* CaNi3Ge2 in No. 191: r²SCAN states at the Fermi level per eV per atom of its element (Ca 3d) 0.44, states at the Fermi level per eV per atom of its element (Ni 3d) 0.72, states at the Fermi level per eV per atom of its element (Ge 4s) 0.053, states at the Fermi level per eV per atom of its element (Ge 4p) 0.41
* Zn7Ga4Al in No. 164: r²SCAN states at the Fermi level per eV per atom of its element (Zn 3d) 0.009, states at the Fermi level per eV per atom of its element (Ga 4s) 0.098, states at the Fermi level per eV per atom of its element (Ga 4p) 0.26, states at the Fermi level per eV per atom of its element (Al 3p) 0.25
* Fe2NiSi in No. 139: r²SCAN states at the Fermi level per eV per atom of its element (Fe 3d) 0.36, states at the Fermi level per eV per atom of its element (Ni 3d) 0.25, states at the Fermi level per eV per atom of its element (Si 3p) 0.19
* Ta4Rh5Ir4 in I4/m: r²SCAN states at the Fermi level per eV per atom of its element (Ta 5d) 0.44, states at the Fermi level per eV per atom of its element (Rh 4d) 0.58, states at the Fermi level per eV per atom of its element (Ir 5d) 0.71
* CaSn3 in No. 221: r²SCAN states at the Fermi level per eV per atom of its element (Ca 3d) 0.19, states at the Fermi level per eV per atom of its element (Sn 5s) 0.025, states at the Fermi level per eV per atom of its element (Sn 5p) 0.21
* Sc2SeS in P63/mmc: r²SCAN states at the Fermi level per eV per atom of its element (Sc 3d) 0.63, states at the Fermi level per eV per atom of its element (Se 4p) 0.032, states at the Fermi level per eV per atom of its element (S 3p) 0.020
* BaMg2Sn2 in No. 129: r²SCAN states at the Fermi level per eV per atom of its element (Ba 5d) 0.16, states at the Fermi level per eV per atom of its element (Sn 5s) 0.020, states at the Fermi level per eV per atom of its element (Sn 5p) 0.28
* Mg2Au5Ge in No. 65: r²SCAN states at the Fermi level per eV per atom of its element (Au 5d) 0.073, states at the Fermi level per eV per atom of its element (Ge 4s) 0.068, states at the Fermi level per eV per atom of its element (Ge 4p) 0.43
* La2Ni2Cu3 in No. 12: r²SCAN states at the Fermi level per eV per atom of its element (La 5d) 0.55, states at the Fermi level per eV per atom of its element (La 4f) 0.055, states at the Fermi level per eV per atom of its element (Ni 3d) 0.32, states at the Fermi level per eV per atom of its element (Cu 3d) 0.085
* Sc2SbO in No. 59: r²SCAN states at the Fermi level per eV per atom of its element (Sc 3d) 0.70, states at the Fermi level per eV per atom of its element (Sb 5s) 0.006, states at the Fermi level per eV per atom of its element (Sb 5p) 0.081, states at the Fermi level per eV per atom of its element (O 2p) 0.029
* CsHg2MnI8 in P-1: r2SCAN+U+rVV10 states at the Fermi level per eV per atom of its element (Hg 5d) 0.037, states at the Fermi level per eV per atom of its element (Mn 3d) 0.44, states at the Fermi level per eV per atom of its element (I 5p) 0.75
* ZrTa2NbB4 in No. 25: r²SCAN states at the Fermi level per eV per atom of its element (Zr 4d) 0.33, states at the Fermi level per eV per atom of its element (Ta 5d) 0.37, states at the Fermi level per eV per atom of its element (Nb 4d) 0.46, states at the Fermi level per eV per atom of its element (B 2p) 0.047
* CaCo2Si3 in No. 63: r²SCAN states at the Fermi level per eV per atom of its element (Ca 3d) 0.22, states at the Fermi level per eV per atom of its element (Co 3d) 0.48, states at the Fermi level per eV per atom of its element (Si 3p) 0.16
* Hf3Mn2Co in Pmmm: r²SCAN states at the Fermi level per eV per atom of its element (Hf 5d) 0.46, states at the Fermi level per eV per atom of its element (Mn 3d) 0.64, states at the Fermi level per eV per atom of its element (Co 3d) 0.29
* La2RhIrB2N2 in No. 115: r²SCAN states at the Fermi level per eV per atom of its element (La 5d) 0.25, states at the Fermi level per eV per atom of its element (La 4f) 0.037, states at the Fermi level per eV per atom of its element (Rh 4d) 0.14, states at the Fermi level per eV per atom of its element (Ir 5d) 0.17, states at the Fermi level per eV per atom of its element (B 2p) 0.17, states at the Fermi level per eV per atom of its element (N 2p) 0.057
* Sr2Ir2Ge in No. 15: r²SCAN states at the Fermi level per eV per atom of its element (Sr 4d) 0.14, states at the Fermi level per eV per atom of its element (Ir 5d) 0.19, states at the Fermi level per eV per atom of its element (Ge 4s) 0.015, states at the Fermi level per eV per atom of its element (Ge 4p) 0.19
* SrZn3Al in No. 107: r²SCAN states at the Fermi level per eV per atom of its element (Sr 4d) 0.73, states at the Fermi level per eV per atom of its element (Zn 3d) 0.010, states at the Fermi level per eV per atom of its element (Al 3p) 0.62
* Sr3Mg2Zn7 in R-3m: r²SCAN states at the Fermi level per eV per atom of its element (Sr 4d) 0.77, states at the Fermi level per eV per atom of its element (Zn 3d) 0.006
* Sr2Pd2Sb3 in Cmcm: r2SCAN+rVV10 states at the Fermi level per eV per atom of its element (Sr 4d) 0.24, states at the Fermi level per eV per atom of its element (Pd 4d) 0.23, states at the Fermi level per eV per atom of its element (Sb 5s) 0.027, states at the Fermi level per eV per atom of its element (Sb 5p) 0.33
* YAg2Zn in Cmcm: r²SCAN states at the Fermi level per eV per atom of its element (Y 4d) 1.26, states at the Fermi level per eV per atom of its element (Ag 4d) 0.052, states at the Fermi level per eV per atom of its element (Zn 3d) 0.011
* PtTe2 in P63mc: r2SCAN+rVV10 states at the Fermi level per eV per atom of its element (Pt 5d) 0.23, states at the Fermi level per eV per atom of its element (Te 5s) 0.019, states at the Fermi level per eV per atom of its element (Te 5p) 0.29
* Y2NiP in No. 38: r²SCAN states at the Fermi level per eV per atom of its element (Y 4d) 0.82, states at the Fermi level per eV per atom of its element (Ni 3d) 0.40, states at the Fermi level per eV per atom of its element (P 3p) 0.097
* BaRu6O12 in P4/n: r²SCAN states at the Fermi level per eV per atom of its element (Ba 5d) 0.024, states at the Fermi level per eV per atom of its element (Ru 4d) 0.72, states at the Fermi level per eV per atom of its element (O 2p) 0.096
* Ca4AuBiO in No. 107: r2SCAN+rVV10 states at the Fermi level per eV per atom of its element (Ca 3d) 0.22, states at the Fermi level per eV per atom of its element (Au 5d) 0.010, states at the Fermi level per eV per atom of its element (Bi 6s) 0.014, states at the Fermi level per eV per atom of its element (Bi 6p) 0.066, states at the Fermi level per eV per atom of its element (O 2p) 0.015
* Ba2CuAg in Pmc21: r²SCAN states at the Fermi level per eV per atom of its element (Ba 5d) 0.81, states at the Fermi level per eV per atom of its element (Cu 3d) 0.044, states at the Fermi level per eV per atom of its element (Ag 4d) 0.027
* Rh2GeAs in No. 11: r²SCAN states at the Fermi level per eV per atom of its element (Rh 4d) 0.18, states at the Fermi level per eV per atom of its element (Ge 4s) 0.016, states at the Fermi level per eV per atom of its element (Ge 4p) 0.096, states at the Fermi level per eV per atom of its element (As 4s) 0.032, states at the Fermi level per eV per atom of its element (As 4p) 0.14
* CaMg14Hf in No. 123: r²SCAN states at the Fermi level per eV per atom of its element (Ca 3d) 0.75, states at the Fermi level per eV per atom of its element (Hf 5d) 1.94
* Ba4HfNb9O18 in No. 123: r²SCAN states at the Fermi level per eV per atom of its element (Ba 5d) 0.018, states at the Fermi level per eV per atom of its element (Hf 5d) 0.024, states at the Fermi level per eV per atom of its element (Nb 4d) 0.43, states at the Fermi level per eV per atom of its element (O 2p) 0.027
* ScAgGe in No. 62: r²SCAN states at the Fermi level per eV per atom of its element (Sc 3d) 0.24, states at the Fermi level per eV per atom of its element (Ag 4d) 0.016, states at the Fermi level per eV per atom of its element (Ge 4s) 0.003, states at the Fermi level per eV per atom of its element (Ge 4p) 0.026
* Ba7Fe(BO3)6 in No. 148: r2SCAN+U states at the Fermi level per eV per atom of its element (Ba 5d) 0.044, states at the Fermi level per eV per atom of its element (Fe 3d) 0.29, states at the Fermi level per eV per atom of its element (B 2p) 0.003, states at the Fermi level per eV per atom of its element (O 2p) 0.62
* Ca3Ag8Zn in No. 160: r²SCAN states at the Fermi level per eV per atom of its element (Ca 3d) 0.53, states at the Fermi level per eV per atom of its element (Ag 4d) 0.049, states at the Fermi level per eV per atom of its element (Zn 3d) 0.003
* MoPdPt14 in No. 123: r²SCAN states at the Fermi level per eV per atom of its element (Mo 4d) 1.21, states at the Fermi level per eV per atom of its element (Pd 4d) 1.33, states at the Fermi level per eV per atom of its element (Pt 5d) 1.27